Computed values

When TlSrVO$_{4}$ (P2$_{1}$2$_{1}$2$_{1}$) is calculated with r2SCAN, the ΔE$_{f}$ is -2.60 eV atom⁻¹. We ran r2SCAN on Ac$_{2}$SnO (Cmcm) and found that its ΔE$_{f}$ is -2.01 eV atom⁻¹. When Co2HoP2 (No. 139) is calculated with r2SCAN, the ΔE$_{f}$ is -1.05 eV atom⁻¹. When CaLaCe$_{2}$Al$_{3}$SiO$_{12}$ (C2/c) is calculated with r2SCAN+U, the ΔE$_{f}$ is -3.57 eV atom⁻¹. We ran r2SCAN on příbramite (copper antimony diselenide) (Pnma) and found that its ΔE$_{f}$ is -0.25 eV atom⁻¹. In the lab, it shows a formation enthalpy of -98.5 kJ/mol (298 K, EMF). When CsK$_{2}$Sb (caesium potassium antimonide) (F$\bar{4}$3m) is calculated with HSE06+D3, the ΔE$_{f}$ is -0.46 eV atom⁻¹. We ran r2SCAN on Ba$_{3}$Ti$_{3}$O$_{6}$(BO$_{3}$)$_{2}$ (P31m) and found that its ΔE$_{f}$ is -3.22 eV atom⁻¹. We ran r2SCAN+D4 on HfH$_{2}$TeO$_{6}$ (P1) and found that its ΔE$_{f}$ is -1.85 eV atom⁻¹. When Al4GeSe3 (P-3m1) is calculated with r2SCAN, the ΔE$_{f}$ is -0.55 eV atom⁻¹. We ran HSE06 on Tm2Ti2O7 (Fd-3m) and found that its ΔE$_{f}$ is -3.52 eV atom⁻¹. We ran r2SCAN on Rh$_{2}$TaIn (I4/mmm) and found that its ΔE$_{f}$ is -0.54 eV atom⁻¹. When La2SmO3I3 (Cmme) is calculated with r2SCAN, the ΔE$_{f}$ is -3.04 eV atom⁻¹. We ran r2SCAN on Ba$_{2}$LaReO$_{6}$ (P2$_{1}$) and found that its ΔE$_{f}$ is -2.72 eV atom⁻¹. We ran HSE06 on Mg$_{38}$GeO$_{40}$ (P1) and found that its ΔE$_{f}$ is -2.75 eV atom⁻¹. We ran r2SCAN on Cu$_{9}$Ga$_{4}$ (P$\bar{4}$3m) and found that its ΔE$_{f}$ is -0.12 eV atom⁻¹. We ran r2SCAN on NaReO3 (P21/m) and found that its ΔE$_{f}$ is -1.84 eV atom⁻¹.